Simulation summary

| crystal | space group | theory | result |
|---|---|---|---|
| rhombohedral BiB3O6 | R3 | hybrid DFT (HSE06) | magnetic moment per atom 0.00 μB per atom |
| ReAlSi | Ibam | r2SCAN+rVV10 | magnetic moment per atom 0.00 μB per atom |
| Li4SrP2 | P63/mmc | DFT (r2SCAN) | volume per atom 17.8 Å³ per atom |
| cubic Tl2Pb2O3 | I2_13 | G₀W₀@r2SCAN (with r2SCAN's spin-orbit coupling added) | computed direct QP gap (G₀W₀+SOC) 3.72 eV; computed offset of the smallest direct gap above the band gap in G0W0 with SOC 0.33 eV |
| trigonal CsAg3S2 | P-3m1 | r2SCAN+rVV10 | D_calc 4.98 g/cm3; energy relative to competing phases 21 meV/atom; cohesive energy (E_coh) 3.23 eV atom⁻¹ |
| ZrTe2Se | P21/m | vdW-DF3-opt2 | D_calc 6.47 g/cm3; energy relative to competing phases 41 meV/atom; DOS at EF 0.27 per eV per atom |
| AgSnF5 | I-4 | r2SCAN+rVV10 | E_f -2.26 eV atom⁻¹ |
| trigonal Hf2HgB2Te | P-3m1 | r2SCAN+rVV10, from the optical spectrum | Drude plasma frequency 4.44 eV |